ωB97X-D3(BJ) gives the gas-phase silylation MoH2Cp2 + SiH4 → MoH2(SiH3)Cp + CpH a newly formed Mo–Si bond distance in product 1 of 2.33 Å, a Mo–Si Mayer bond order in the first product (new bond) of 1.07, a charge on Mo in the first product from Hirshfeld population analysis of 0.31 e, a d(H–C) of the new bond in the second product of 1.11 Å and a Mayer bond index for the H-C bond formed in the second product of 0.92. ωB97X-V gives the gas-phase silylation Mo(CH2CHCH2)Cp(CO)2 + SiH4 → Mo(CH2CHCH2)(SiH3)(CO)2 + CpH a newly formed Mo–Si bond distance in product 1 of 2.37 Å, a Mo–Si Mayer bond order in the first product (new bond) of 1.08 and a charge on Mo in the first product from Hirshfeld population analysis of 0.33 e.